Relaxed structures from a DFT study of interstitial H in amorphous In-Hf oxide (In:Hf = 5:1)

They can include metastable forms and reference structures, such as a clean host or a free molecule. Learned potentials proposed many of the starting structures, and made any amorphous part.

A periodic cell (HHf10In50O95, charge -1), relaxed in r2SCAN:
156
Lattice="12.6403 0 0 0 12.6403 0 0 0 12.6403" pbc="T T T"
O 3.62 9.486 0.047
O 11.963 9.539 0.046
O 0.056 4.33 0.182
In 3.557 6.954 0.157
In 1.414 9.568 0.19
O 2.964 4.849 0.251
O 5.484 5.918 0.263
O 8.027 5.979 0.257
O 9.19 8.967 0.418
O 1.848 11.733 0.409
In 12.612 0.114 0.595
In 0.09 6.502 0.806
Hf 7.389 9.842 0.762
In 9.579 7.071 1.197
In 10.538 10.421 1.233
O 7.233 0.842 1.317
In 8.867 2.314 1.545
In 4.027 11.047 1.539
O 6.902 8.046 1.749
O 12.115 1.703 1.753
O 10.399 4.011 1.792
Hf 6.778 5.674 1.908
O 6.147 10.943 1.951
O 5.019 4.179 2.148
O 8.716 10.928 2.135
O 2.06 2.914 2.188
In 12.59 3.653 2.286
O 7.61 3.824 2.334
O 3.6 6.951 2.295
O 11.374 7.463 2.278
O 1.399 9.409 2.257
O 11.85 11.639 2.347
O 0.898 5.515 2.475
In 2.955 4.877 2.568
O 8.682 6.19 2.927
O 9.367 1.005 3.107
O 3.121 12.12 3.138
Hf 7.399 12.155 3.06
O 4.093 9.626 3.218
In 5.62 8.346 3.324
In 11.514 0.9 3.548
In 0.972 11.021 3.48
In 2.432 1.456 3.612
In 6.09 3.091 3.609
In 2.479 8.213 3.58
In 9.791 4.445 3.756
O 6.189 6.362 3.771
O 6.972 1.284 4.197
O 11.637 3.14 4.185
O 0.804 0.298 4.266
Hf 11.56 7.791 4.278
O 4.319 2.105 4.487
O 9.719 8.777 4.48
O 0.867 7.327 4.608
O 12.103 9.851 4.572
O 5.862 11.581 4.56
O 2.907 4.839 4.72
In 8.309 7.259 4.708
O 10.474 6.085 4.921
O 8.362 11.583 4.904
O 8.517 3.358 4.986
O 2.106 9.903 5.019
In 10.27 10.812 5.003
In 3.873 11.001 4.952
O 6.742 8.617 5.105
In 8.937 1.264 5.264
O 10.811 0.267 5.405
O 5.662 4.218 5.375
O 3.776 7.507 5.356
O 1.827 2.461 5.488
In 5.606 0.739 5.742
In 5.409 6.27 5.792
Hf 3.735 3.485 6.005
In 1.978 6.216 6.03
In 12.493 3.101 6.119
In 6.993 10.403 6.218
O 7.535 6.084 6.427
O 11.597 7.9 6.474
In 0.55 9.585 6.48
O 3.801 12.582 6.479
In 7.44 3.925 6.649
O 4.829 10.198 6.799
O 10.601 3.756 6.881
In 1.938 0.83 6.966
O 6.112 2.313 7.024
O 0.548 4.988 7.011
In 11.073 5.867 6.974
O 10.815 10.726 7.019
O 1.408 11.447 7.207
O 8.962 1.062 7.333
O 3.916 5.184 7.264
O 1.788 7.876 7.343
In 3.808 8.534 7.266
O 6.578 12.182 7.351
O 3.235 2.456 7.615
O 0.11 1.696 7.701
O 8.147 9.308 7.747
O 5.391 7.237 7.873
In 10.397 8.926 7.929
In 10.582 12.527 8.006
O 9.659 6.876 8.251
In 7.527 7.248 8.303
In 7.19 1.242 8.515
O 0.067 9.387 8.523
In 4.807 11.736 8.452
O 8.013 3.376 8.625
H 11.322 5.152 8.713
In 10.155 3.423 8.897
Hf 4.37 5.878 9.239
In 1.518 11.173 9.223
In 0.629 4.929 9.286
O 3.228 8.9 9.261
O 2.106 0.688 9.484
O 10.666 1.435 9.503
O 2.379 6.178 9.467
Hf 1.286 8.05 9.479
O 5.227 0.872 9.628
In 3.691 2.377 9.599
O 5.937 10.291 9.604
O 6.588 5.761 9.741
O 9.522 11.499 9.678
O 12.314 12.136 9.702
Hf 0.175 1.627 9.791
O 12.412 6.796 9.91
O 1.696 3.26 9.999
O 10.363 8.973 10.024
In 8.011 10.076 9.967
O 4.624 4.168 10.223
O 3.487 11.241 10.181
O 11.876 3.48 10.258
O 8.068 7.939 10.268
In 10.242 6.886 10.373
O 7.734 1.138 10.516
In 7.399 3.982 10.555
O 9.406 4.735 10.551
O 1.099 9.734 10.735
O 4.531 7.326 10.835
Hf 4.509 9.473 10.795
In 11.557 10.433 10.784
In 9.602 0.472 11.099
In 2.932 0.158 11.563
In 6.705 7.036 11.558
O 0.771 1.359 11.767
O 3.511 2.174 11.868
O 6.229 9.086 11.942
O 7.613 11.45 11.955
Hf 6.516 0.556 12.094
O 6.508 2.837 12.052
In 10.732 4.075 12.126
In 1.709 3.266 12.207
O 9.689 2.247 12.304
O 10.88 6.306 12.336
O 10.871 11.956 12.29
O 1.571 7.464 12.369
In 4.774 3.84 12.553
O 4.754 12.339 12.577

A periodic cell (HHf10In50O95, charge -1), relaxed in HSE06:
156
Lattice="12.6403 0 0 0 12.6403 0 0 0 12.6403" pbc="T T T"
O 3.608 9.539 0.036
O 11.965 9.594 0.046
O 0.041 4.313 0.184
O 2.95 4.818 0.24
In 3.535 6.909 0.161
In 1.409 9.573 0.175
O 5.481 5.909 0.269
O 8.015 6.01 0.28
O 1.806 11.752 0.349
O 9.197 8.975 0.446
In 12.602 0.124 0.58
In 0.079 6.471 0.833
Hf 7.392 9.857 0.759
In 9.577 7.077 1.208
In 10.525 10.454 1.221
O 7.221 0.867 1.322
In 4.044 11.042 1.545
In 8.856 2.336 1.562
O 12.085 1.69 1.747
O 10.385 3.998 1.817
O 6.901 8.064 1.756
Hf 6.766 5.691 1.924
O 6.154 10.947 1.961
O 4.991 4.169 2.141
O 8.711 10.945 2.125
O 2.048 2.899 2.225
O 1.45 9.451 2.244
In 12.582 3.616 2.286
O 7.58 3.83 2.348
O 3.527 6.908 2.277
O 11.371 7.45 2.286
O 11.845 11.634 2.336
O 0.864 5.467 2.487
In 2.924 4.856 2.577
O 8.678 6.191 2.948
O 9.349 1.009 3.1
O 3.146 12.118 3.126
Hf 7.409 12.172 3.065
O 4.126 9.61 3.224
In 5.705 8.418 3.366
In 11.505 0.884 3.533
In 0.962 11.018 3.47
In 2.44 1.44 3.619
In 6.053 3.068 3.579
In 2.509 8.226 3.555
In 9.813 4.443 3.774
O 6.168 6.406 3.773
O 0.805 0.293 4.213
O 6.974 1.297 4.211
O 11.653 3.122 4.198
Hf 11.569 7.791 4.287
O 4.319 2.09 4.491
O 9.738 8.77 4.49
O 0.892 7.352 4.582
O 12.112 9.857 4.598
O 5.868 11.589 4.566
O 2.911 4.832 4.736
In 8.335 7.25 4.729
O 10.483 6.08 4.93
In 3.882 11.012 4.945
O 8.363 11.575 4.901
O 8.583 3.346 5.023
O 2.123 9.922 4.995
In 10.268 10.804 5.022
O 6.812 8.645 5.118
In 8.95 1.254 5.266
O 5.674 4.201 5.346
O 10.801 0.242 5.363
O 3.792 7.498 5.369
O 1.842 2.436 5.499
In 5.613 0.737 5.746
In 5.403 6.241 5.784
Hf 3.743 3.474 6.008
In 1.98 6.231 5.998
In 12.518 3.102 6.12
In 7.002 10.419 6.233
O 7.525 6.074 6.426
O 11.609 7.886 6.473
In 0.601 9.588 6.458
O 3.812 12.581 6.475
In 7.438 3.914 6.627
O 4.834 10.197 6.789
O 10.646 3.76 6.91
In 1.957 0.833 6.988
O 6.126 2.31 7.014
O 0.569 4.997 6.99
In 11.084 5.865 6.978
O 10.743 10.73 7.042
O 1.431 11.457 7.215
O 8.95 1.034 7.333
O 3.973 5.16 7.266
O 1.819 7.883 7.311
In 3.844 8.526 7.265
O 6.572 12.183 7.36
O 3.25 2.447 7.623
O 0.143 1.717 7.704
O 8.14 9.308 7.763
O 5.408 7.231 7.882
In 10.414 8.912 7.925
In 10.514 12.487 8.069
O 9.657 6.879 8.249
In 7.533 7.247 8.312
In 4.803 11.733 8.448
In 7.176 1.249 8.514
O 0.093 9.394 8.471
O 8.014 3.381 8.618
H 11.333 5.19 8.716
In 10.152 3.42 8.895
Hf 4.377 5.88 9.241
In 1.494 11.176 9.225
In 0.638 4.931 9.255
O 3.244 8.878 9.252
O 2.384 6.178 9.431
Hf 1.295 8.052 9.43
O 2.088 0.683 9.518
O 10.65 1.429 9.509
O 5.209 0.876 9.599
In 3.684 2.384 9.604
O 5.922 10.298 9.61
O 9.501 11.476 9.734
O 12.288 12.121 9.693
Hf 0.164 1.628 9.784
O 6.589 5.771 9.772
O 12.441 6.789 9.905
In 7.98 10.066 9.944
O 1.685 3.269 9.984
O 10.416 8.945 10.006
O 11.866 3.49 10.228
O 4.605 4.172 10.219
O 3.476 11.234 10.156
O 8.065 7.953 10.271
In 10.283 6.876 10.363
O 7.722 1.114 10.51
In 7.407 3.995 10.546
O 9.411 4.733 10.548
O 1.089 9.708 10.709
Hf 4.496 9.467 10.8
In 11.54 10.436 10.795
O 4.51 7.321 10.865
In 9.588 0.492 11.116
In 2.942 0.147 11.552
In 6.703 7.047 11.573
O 0.712 1.401 11.764
O 3.49 2.171 11.852
O 6.222 9.084 11.946
O 6.492 2.851 12.016
O 7.588 11.458 11.976
Hf 6.51 0.562 12.104
In 10.734 4.068 12.117
In 1.692 3.272 12.166
O 9.656 2.271 12.313
O 10.872 6.298 12.343
O 10.855 11.981 12.286
O 1.558 7.461 12.443
In 4.765 3.837 12.549
O 4.745 12.357 12.588

A periodic cell (HHf10In50O95, charge -1), relaxed in r2SCAN:
156
Lattice="12.6403 0 0 0 12.6403 0 0 0 12.6403" pbc="T T T"
In 4.812 3.817 0.006
O 11.84 9.588 0.017
O 3.552 9.355 0.123
In 1.304 9.52 0.125
O 4.683 12.439 0.125
O 0.048 4.337 0.196
O 5.507 5.892 0.248
O 8.06 5.984 0.21
In 3.54 6.944 0.221
O 2.985 4.84 0.339
O 1.683 11.693 0.269
O 9.113 8.982 0.428
In 12.575 0.174 0.569
Hf 7.298 9.814 0.824
In 0.091 6.453 0.885
In 9.616 7.093 1.117
O 7.239 0.831 1.197
In 10.456 10.486 1.229
In 8.785 2.33 1.478
In 3.982 10.992 1.501
O 12.047 1.722 1.769
O 10.443 4.063 1.768
O 6.785 8.006 1.773
Hf 6.807 5.696 1.881
O 6.081 10.945 1.964
O 8.639 10.962 2.096
O 5.056 4.194 2.183
O 1.255 9.302 2.196
In 12.633 3.606 2.335
O 7.637 3.872 2.315
O 11.37 7.412 2.26
O 11.822 11.694 2.297
O 3.642 6.917 2.365
O 2.051 2.837 2.467
O 0.941 5.462 2.526
In 2.989 4.791 2.636
O 8.7 6.252 2.871
O 2.852 12.042 2.932
Hf 7.324 12.233 2.999
O 9.259 1.054 3.094
O 4.034 9.575 3.153
In 0.904 10.999 3.333
In 5.463 8.165 3.357
In 11.335 0.885 3.489
In 2.397 8.193 3.521
In 9.835 4.532 3.708
In 2.548 1.364 3.848
In 6.181 3.292 3.767
O 6.214 6.195 3.817
O 6.843 1.342 4.011
O 11.606 3.148 4.245
Hf 11.502 7.869 4.245
O 0.656 0.299 4.311
O 9.655 8.818 4.365
O 4.373 2.401 4.522
O 11.999 9.938 4.509
O 5.81 11.673 4.5
O 0.811 7.362 4.598
In 8.308 7.271 4.679
O 2.943 4.883 4.759
In 3.853 10.953 4.797
O 8.567 3.449 4.939
O 2.037 9.945 4.926
O 8.268 11.651 4.944
O 10.476 6.163 4.952
O 6.691 8.559 5.052
O 10.701 0.222 5.34
In 8.752 1.267 5.301
O 3.796 7.525 5.335
In 10.132 10.735 5.307
H 0.473 12.609 5.276
O 3.4 0.217 5.514
In 5.464 0.804 5.679
O 1.823 2.5 5.763
O 5.67 4.225 5.769
In 5.442 6.318 5.838
In 1.991 6.274 5.985
Hf 3.648 3.533 6.116
In 6.874 10.428 6.147
In 12.455 3.201 6.152
In 0.547 9.701 6.334
O 7.558 6.156 6.438
O 11.569 8.105 6.449
O 4.831 10.175 6.535
O 6.971 1.976 6.563
In 7.628 4.022 6.689
O 0.392 11.968 6.672
O 0.523 5.062 6.969
In 2.064 0.705 7.122
O 10.651 4.066 7.137
In 11.166 6.129 7.065
O 1.798 7.895 7.282
In 3.782 8.659 7.276
O 9.386 1.029 7.394
O 3.608 5.114 7.441
O 6.323 12.23 7.433
In 11.252 0.073 7.61
O 3.858 2.072 7.569
O 0.073 1.813 7.75
In 10.21 9.264 7.799
O 7.962 9.374 7.763
O 2.917 11.489 7.791
O 5.294 7.203 7.864
O 9.597 6.935 8.194
In 7.494 7.32 8.304
O 0.351 9.694 8.337
In 7.543 1.062 8.363
O 7.963 3.299 8.651
In 4.726 11.787 8.743
In 10.114 3.33 8.976
In 0.784 4.9 9.131
O 12.24 6.628 9.197
Hf 4.301 5.913 9.282
Hf 1.157 8.069 9.315
O 3.15 8.848 9.287
In 1.587 11.154 9.331
O 2.113 0.767 9.559
O 10.756 1.457 9.64
In 3.766 2.361 9.649
O 2.31 6.262 9.604
O 5.789 10.181 9.588
O 6.591 5.834 9.722
O 12.386 12.172 9.676
O 10.783 8.857 9.752
Hf 0.201 1.691 9.851
O 1.794 3.278 9.923
O 9.524 11.295 9.882
O 5.102 0.76 10.111
O 11.941 3.675 10.099
In 7.82 10.129 10.123
O 4.66 4.181 10.205
In 10.206 6.932 10.263
O 8.159 8.006 10.292
O 7.715 1.001 10.401
In 7.355 4.029 10.529
O 9.403 4.761 10.483
O 3.391 11.15 10.548
O 0.948 9.583 10.692
Hf 4.395 9.385 10.848
In 11.43 10.502 10.766
O 4.487 7.267 10.889
In 9.593 0.48 11.063
In 6.726 7.044 11.547
In 2.94 0.23 11.669
O 0.711 1.521 11.813
O 3.474 2.261 11.936
O 6.19 9.046 11.932
O 7.404 11.385 11.942
Hf 6.402 0.548 11.988
O 6.522 2.834 12
In 1.718 3.402 12.121
In 10.719 4.144 12.116
O 9.63 2.337 12.234
O 10.932 6.361 12.217
O 10.823 12.041 12.319
O 1.531 7.397 12.431

A periodic cell (HHf10In50O95, charge -1), relaxed in HSE06:
156
Lattice="12.6403 0 0 0 12.6403 0 0 0 12.6403" pbc="T T T"
O 3.553 9.374 0.12
In 1.296 9.545 0.089
O 0.021 4.355 0.207
In 3.531 6.937 0.229
O 1.641 11.735 0.193
O 4.689 12.44 0.163
O 2.966 4.842 0.324
O 5.505 5.885 0.259
O 8.052 6.013 0.257
In 12.557 0.2 0.549
O 9.113 8.978 0.467
In 0.086 6.444 0.887
Hf 7.289 9.793 0.855
In 9.615 7.092 1.146
O 7.237 0.846 1.203
In 10.441 10.526 1.182
In 8.773 2.346 1.504
In 4.002 10.975 1.515
O 12.072 1.715 1.801
O 10.423 4.041 1.801
O 6.755 8.008 1.823
Hf 6.795 5.71 1.906
O 6.086 10.944 1.981
O 8.639 10.965 2.09
O 5.021 4.192 2.172
O 1.274 9.349 2.155
In 12.63 3.597 2.349
O 7.604 3.869 2.347
O 11.375 7.399 2.26
O 11.814 11.696 2.271
O 3.608 6.913 2.362
O 2.049 2.843 2.486
O 0.927 5.444 2.522
In 2.967 4.793 2.632
O 8.7 6.239 2.907
O 2.848 12.036 2.908
Hf 7.331 12.233 3.002
O 9.258 1.05 3.09
O 4.041 9.568 3.164
In 0.888 11.004 3.311
In 5.447 8.152 3.425
In 11.332 0.872 3.481
In 2.383 8.221 3.475
In 6.118 3.251 3.717
In 9.86 4.524 3.744
In 2.546 1.348 3.825
O 6.199 6.198 3.844
O 6.845 1.343 4.015
O 0.662 0.29 4.286
O 11.636 3.152 4.261
Hf 11.499 7.856 4.253
O 9.656 8.785 4.39
O 4.357 2.37 4.521
O 11.993 9.93 4.496
O 5.808 11.671 4.51
O 0.832 7.375 4.567
In 8.284 7.267 4.692
O 2.955 4.883 4.759
In 3.848 10.953 4.793
O 2.028 9.958 4.895
O 8.264 11.639 4.944
O 8.674 3.402 4.999
O 10.51 6.146 4.966
O 6.716 8.588 5.051
H 0.483 12.604 5.244
O 10.707 0.188 5.308
In 8.768 1.24 5.295
O 3.848 7.512 5.327
In 10.124 10.719 5.294
O 3.41 0.215 5.499
In 5.477 0.783 5.676
O 1.824 2.499 5.739
O 5.688 4.165 5.722
In 5.421 6.241 5.872
In 2.004 6.293 5.944
Hf 3.645 3.515 6.103
In 12.482 3.223 6.158
In 6.863 10.422 6.16
In 0.55 9.718 6.306
O 7.546 6.121 6.441
O 11.59 8.102 6.448
O 4.81 10.181 6.53
O 6.983 1.937 6.571
O 0.409 11.975 6.638
In 7.62 3.981 6.66
O 0.574 5.075 6.963
In 2.06 0.717 7.082
In 11.191 6.143 7.074
O 10.729 4.085 7.174
O 1.843 7.899 7.242
In 3.832 8.625 7.262
O 9.399 0.929 7.366
O 3.709 5.128 7.398
O 6.315 12.223 7.457
In 11.293 0.076 7.577
O 3.788 2.094 7.599
O 0.098 1.805 7.735
O 7.964 9.342 7.743
In 10.192 9.274 7.771
O 2.93 11.59 7.838
O 5.333 7.198 7.876
O 9.608 6.905 8.21
In 7.596 1.025 8.348
In 7.514 7.302 8.307
O 0.423 9.716 8.303
O 7.989 3.291 8.627
In 4.738 11.793 8.783
In 10.123 3.395 8.993
In 0.784 4.918 9.122
O 12.263 6.657 9.188
Hf 4.317 5.911 9.284
Hf 1.2 8.085 9.265
O 3.197 8.829 9.263
In 1.588 11.186 9.343
O 10.733 1.508 9.63
O 2.325 6.258 9.56
O 5.808 10.187 9.61
O 12.348 12.177 9.616
O 2.079 0.761 9.694
In 3.726 2.359 9.674
O 6.596 5.819 9.748
O 10.772 8.887 9.713
Hf 0.182 1.716 9.857
O 1.775 3.292 9.924
O 9.488 11.3 9.93
O 11.941 3.72 10.084
O 5.043 0.754 10.169
O 4.636 4.172 10.192
In 7.818 10.114 10.172
In 10.229 6.965 10.264
O 8.162 7.995 10.295
O 7.694 0.982 10.389
In 7.35 3.998 10.505
O 9.381 4.752 10.512
O 3.405 11.121 10.544
O 0.966 9.577 10.658
In 11.412 10.529 10.731
O 4.479 7.252 10.909
Hf 4.409 9.368 10.851
In 9.592 0.521 11.049
In 6.737 7.022 11.559
In 2.994 0.211 11.666
O 0.547 1.627 11.825
O 6.204 9.014 11.945
Hf 6.399 0.54 12.002
O 3.427 2.266 11.964
O 6.49 2.843 11.976
O 7.371 11.368 11.969
In 1.683 3.41 12.118
In 10.703 4.147 12.133
O 10.91 6.37 12.218
O 9.604 2.353 12.259
O 10.808 12.081 12.3
O 1.527 7.415 12.478
In 4.788 3.824 12.634
O 11.834 9.647 12.609

A periodic cell (Hf10In50O95), relaxed in r2SCAN:
155
Lattice="12.6403 0 0 0 12.6403 0 0 0 12.6403" pbc="T T T"
In 4.804 3.78 0.001
O 3.58 9.383 0.094
In 1.383 9.565 0.141
O 4.837 12.308 0.098
O 0.087 4.346 0.196
O 5.496 5.873 0.249
O 8.044 5.975 0.186
In 3.543 6.934 0.199
O 1.658 11.748 0.198
O 2.988 4.843 0.336
O 9.177 8.922 0.451
In 12.549 0.191 0.569
In 0.125 6.455 0.841
Hf 7.377 9.749 0.788
In 10.549 10.401 1.119
O 7.356 0.706 1.159
In 9.612 7.016 1.155
In 8.852 2.245 1.52
In 4.079 10.925 1.532
O 10.483 3.975 1.787
O 6.887 7.972 1.806
O 12.152 1.675 1.883
Hf 6.82 5.637 1.862
O 6.186 10.854 1.982
O 7.633 3.801 2.246
O 5.074 4.207 2.184
O 11.397 7.416 2.223
O 1.306 9.375 2.233
In 0.031 3.616 2.339
O 8.839 10.892 2.306
O 2.097 2.884 2.41
O 3.638 6.963 2.364
O 11.764 11.64 2.37
O 0.945 5.499 2.531
In 3.01 4.83 2.658
O 8.715 6.153 2.88
O 2.914 12.012 2.874
Hf 7.318 12.208 3.021
O 9.35 1.033 3.169
O 4.046 9.563 3.223
In 5.484 8.161 3.304
In 0.911 11.046 3.432
In 2.376 8.209 3.573
In 11.498 0.946 3.668
In 2.617 1.341 3.695
In 9.854 4.452 3.71
In 6.193 3.263 3.752
O 6.227 6.207 3.808
O 6.81 1.301 3.933
Hf 11.495 7.803 4.196
O 11.664 3.136 4.305
O 9.629 8.73 4.253
In 10.058 10.818 4.274
O 0.819 0.347 4.394
O 4.358 2.403 4.488
O 11.965 9.854 4.484
O 5.791 11.66 4.52
In 8.24 7.244 4.627
O 0.794 7.373 4.686
O 2.986 4.921 4.779
O 8.54 3.414 4.898
O 10.515 6.091 4.906
In 3.852 10.932 4.851
O 8.237 11.604 4.934
O 1.988 9.981 5.043
O 6.649 8.557 5.07
In 8.789 1.207 5.302
O 10.672 12.618 5.308
O 3.742 7.532 5.393
O 3.395 0.227 5.461
In 5.434 0.82 5.702
O 5.687 4.212 5.741
In 5.398 6.277 5.807
O 1.829 2.531 5.87
Hf 3.644 3.462 6.146
In 1.989 6.25 6.051
In 6.899 10.414 6.147
In 12.475 3.182 6.244
O 7.594 6.139 6.419
O 11.374 8.075 6.424
In 0.401 9.568 6.415
In 1.57 0.384 6.537
O 7.029 1.921 6.482
In 7.61 3.98 6.659
O 4.83 10.22 6.66
In 11.079 6.025 6.973
O 0.088 11.58 7.023
O 10.613 3.984 7.108
O 0.45 5.119 7.054
O 1.696 7.986 7.325
In 3.786 8.624 7.271
O 9.391 1.073 7.374
O 3.557 5.122 7.434
O 6.366 12.199 7.413
O 4.233 2.159 7.555
O 0.047 1.614 7.686
O 8.214 9.338 7.676
O 2.8 11.64 7.723
O 5.308 7.158 7.832
In 11.081 12.608 7.859
In 10.312 8.91 8.056
In 7.52 1.058 8.338
O 9.649 6.795 8.313
In 7.48 7.247 8.27
O 12.399 9.405 8.507
O 7.937 3.268 8.628
In 4.721 11.742 8.654
In 10.082 3.278 8.964
In 0.756 4.948 9.227
Hf 4.312 5.849 9.277
O 3.195 8.863 9.254
In 1.631 11.282 9.332
Hf 1.195 8.065 9.372
O 12.251 6.71 9.482
O 9.728 11.397 9.461
O 10.794 1.439 9.624
In 3.783 2.287 9.595
O 2.322 6.282 9.597
O 5.915 10.189 9.589
O 6.556 5.724 9.685
O 2.174 0.772 9.821
Hf 0.271 1.694 9.849
O 12.453 12.188 9.797
O 1.804 3.276 9.908
O 11.922 3.673 10.029
In 8.034 10.103 9.994
O 5.176 0.713 10.092
O 7.934 7.964 10.193
O 10.253 8.901 10.161
O 4.596 4.136 10.254
O 7.809 0.961 10.368
In 10.2 6.806 10.396
In 7.336 3.961 10.527
O 9.391 4.653 10.54
O 3.493 11.133 10.463
O 1.063 9.671 10.629
In 11.573 10.409 10.674
Hf 4.491 9.394 10.811
O 4.51 7.26 10.852
In 9.672 0.41 11.031
In 6.672 6.997 11.522
In 3.091 0.161 11.697
O 0.439 1.672 11.844
Hf 6.511 0.496 11.936
O 7.66 11.3 11.861
O 3.481 2.203 12.022
O 6.512 2.744 11.988
O 6.165 9.017 12.04
In 10.782 4.012 12.126
In 1.743 3.342 12.159
O 9.718 2.205 12.283
O 10.918 6.25 12.293
O 10.867 11.918 12.252
O 1.552 7.439 12.385
O 11.948 9.49 12.59
